revTPSS gives Ta2MoO6 (P-31m) a net magnetic moment μ of 0.30 μB/atom. PBEsol predicts that Ti4Mo3 (C2/m) (+3% (100) biaxial strain) (remark: doubtful: the average over energy may be far from the value at the Fermi level itself, and can even change the other way) has a density of electronic states g(E) within roughly 0.2 eV on either side of the Fermi level of 1.361 states/eV per atom. PET-OMat-S (machine-learned potential) gives Ti7P3 (P6_3mc) a bulk modulus K of 139 GPa. HSE06 predicts that Mg3Sc2O6 (R3m) has a calculated direct gap E_g,dir of 4.564 eV.